Simulation summary

compound, space group, case, functional, remark, result
MgBeSn₂As₄, I4̄, -, r²SCAN+rVV10 and r²SCAN, -, elastic stiffness constant C11 88.5 GPa; elastic stiffness constant C12 47.9 GPa; elastic stiffness constant C13 47.0 GPa; elastic stiffness constant C33 98.0 GPa; elastic stiffness constant C44 42.8 GPa; elastic stiffness constant C66 43.7 GPa
LaBiO₃, C2/c, -, r2SCAN meta-GGA, -, hull distance 89 meV/atom; cohesive energy (E_coh) 5.40 eV atom⁻¹; ρ 6.83 g/cm3; DFT+SOC formation energy -2.374 eV atom⁻¹
dialuminum triselenide, Cc, absolute temperature 300 K, r²SCAN+rVV10, -, "single-grain lattice thermal conductivity κl (a axis, 100 nm grain) 4.0 W/m-K; lattice thermal conductivity along the b axis within a single 100 nm grain 3.3 W/m-K; phonon thermal conductivity in the c direction inside one 100 nm grain 4.5 W/m-K"
SrCuO2, Cmcm, at 300 K, r2SCAN meta-GGA, -, frequency at which the normalised accumulated lattice thermal conductivity reaches 50% 65 cm^-1; frequency at which the normalised accumulated lattice thermal conductivity reaches 90% 194 cm^-1
BaGaAlO₄, C2, -, r2SCAN meta-GGA, -, refractive index for light polarized at θ = 37° from z and φ = 180° from x 1.722; refractive index nb (E ∥ b) 1.744; refractive index for light polarized at θ = 53° from z and φ = 0° from x 1.755
YGaF₆, Fm3̄m, free holes, r²SCAN with spin–orbit coupling, -, maximum power factor per unit relaxation time (PF/τ) at room temperature 33 ×10¹⁰ W/(m K² s); maximum power factor per unit relaxation time (PF/τ) at 600 K 45 ×10¹⁰ W/(m K² s); maximum power factor per unit relaxation time (PF/τ) at 900 K 48 ×10¹⁰ W/(m K² s)
low-temperature 2H-barium manganese trioxide, -, absolute temperature 300 K, r²SCAN+U, -, median mean free path (MFP) of heat-conducting phonons 31 nm; median vg of heat-carrying phonons 6.7 km/s; median lifetime of heat-carrying phonons 4.2 ps
CoRh₂TiO₆, R3, -, r²SCAN+U and HSE06, signs depend on the cell's orientation, piezoelectric coefficient e11 0.33 C m⁻²; piezoelectric coefficient e14 0.18 C m⁻²; piezoelectric coefficient e15 -1.09 C m⁻²; piezoelectric coefficient e22 0.01 C m⁻²; piezoelectric coefficient e31 -0.83 C m⁻²; piezoelectric coefficient e33 -0.31 C m⁻²
CaMgP₂Se₆, R3, electrons in the conduction band, r²SCAN with spin–orbit coupling, -, 300 K Seebeck coefficient when doped to 1e+18 carriers per cubic centimeter -597 uV/K; 300 K Seebeck coefficient when doped to 1e+19 carriers per cubic centimeter -399 uV/K; 300 K Seebeck coefficient when doped to 1e+20 carriers per cubic centimeter -204 uV/K; 300 K Seebeck coefficient when doped to 1e+21 carriers per cubic centimeter -42 uV/K
Zn2GeAs4, Pnma, at 300 K, r2SCAN meta-GGA, -, "lattice thermal conductivity κL 4.8 W/m-K; lattice thermal conductivity κl in the absence of isotopic disorder 4.9 W/m-K; lattice thermal conductivity κL for 100 nm grains 2.5 W/m-K; lattice thermal diffusivity αL 2.7 mm²/s; isochoric heat capacity per unit volume 1.80 MJ/(m³ K); anharmonic linewidth/frequency (heat-capacity-weighted, %) 1.5"
Ca₄AsPO, I4mm, electrons in the conduction band, r²SCAN with spin–orbit coupling, -, 300 K Seebeck coefficient when doped to 1e+18 carriers per cubic centimeter -370 uV/K; 300 K Seebeck coefficient when doped to 1e+19 carriers per cubic centimeter -183 uV/K; 300 K Seebeck coefficient when doped to 1e+20 carriers per cubic centimeter -56 uV/K
Ba₂CrN₃, P1̄, -, r2SCAN meta-GGA, -, high-frequency dielectric constant 6.80; vibrational part of the static dielectric constant 12.7; real part of the refractive index 2.61; birefringence 0.348; sub-gap reflectivity R 0.199; optical polarizability 17.0 Å³ per formula unit